First-principles data

When Al substituting for Ti in 1T-TiSe2 (space group P-3m1) (1 in 9) is calculated with PET-OMat-S (machine-learned potential) (remark: doubtful: it includes the strain energy of another functional's geometry), the ΔE_sub is 1.7 eV.